When interstitial H near the interface of Al2O3 on In-terminated InP(001) (4.4 Å into the amorphous Al2O3 from interface 1, the upper cation-terminated (001) face of InP against Al2O3, bonded to 1 O at charge +1, bonded to 2 Al at charge -1) is calculated with r2SCAN (remark: one site in one model; one charge is only metastable; its depth differs with its charge; the same calculation in HSE06 missed its lab check), the Fermi level position above the InP VBM where the stable charge state changes between +1 and 0 is 3.95 eV and the Fermi level position above the InP VBM where the stable charge state changes between +1 and -1 is 2.15 eV.